Computed values

[binary-encounter-Bethe (BEB) theory on G0W0 levels//ωB97X-D3(BJ)] gaseous PdBr, name: palladium monobromide (remark: not checked against measurements): total electron-impact ionization cross section Q_ion(10 eV) = 0.216 Å², total electron-impact ionization cross section Q_ion(12 eV) = 1.21 Å², total electron-impact ionization cross section Q_ion(15 eV) = 3.15 Å², total electron-impact ionization cross section Q_ion(20 eV) = 5.69 Å², total electron-impact ionization cross section Q_ion(30 eV) = 8.71 Å², total electron-impact ionization cross section Q_ion(50 eV) = 10.8 Å²
[binary-encounter-Bethe (BEB) theory on G0W0 levels//ωB97X-D3(BJ)] gaseous Ru(allyl)Cl(CO), name: (allyl)(carbonyl)chlororuthenium (remark: not checked against measurements): total electron-impact ionization cross section Q_ion(10 eV) = 0.325 Å², total electron-impact ionization cross section Q_ion(12 eV) = 1.39 Å², total electron-impact ionization cross section Q_ion(15 eV) = 3.72 Å², total electron-impact ionization cross section Q_ion(20 eV) = 8.00 Å², total electron-impact ionization cross section Q_ion(30 eV) = 14.2 Å², total electron-impact ionization cross section Q_ion(50 eV) = 19.3 Å²
[binary-encounter-Bethe (BEB) theory on G0W0 levels//ωB97X-D3(BJ)] gaseous Te2, name: ditellurium (remark: not checked against measurements): total electron-impact ionization cross section Q_ion(10 eV) = 0.934 Å², total electron-impact ionization cross section Q_ion(12 eV) = 2.69 Å², total electron-impact ionization cross section Q_ion(15 eV) = 5.16 Å², total electron-impact ionization cross section Q_ion(20 eV) = 7.98 Å², total electron-impact ionization cross section Q_ion(30 eV) = 10.9 Å², total electron-impact ionization cross section Q_ion(50 eV) = 11.9 Å²
[binary-encounter-Bethe (BEB) theory on G0W0 levels//ωB97X-D3(BJ)] gaseous SiCl3(iPr-amd), name: trichloro(N,N'-diisopropylacetamidinato)silane (remark: not checked against measurements): total electron-impact ionization cross section Q_ion(10 eV) = 0.134 Å², total electron-impact ionization cross section Q_ion(12 eV) = 1.21 Å², total electron-impact ionization cross section Q_ion(15 eV) = 5.31 Å², total electron-impact ionization cross section Q_ion(20 eV) = 14.3 Å², total electron-impact ionization cross section Q_ion(30 eV) = 27.3 Å², total electron-impact ionization cross section Q_ion(50 eV) = 37.7 Å²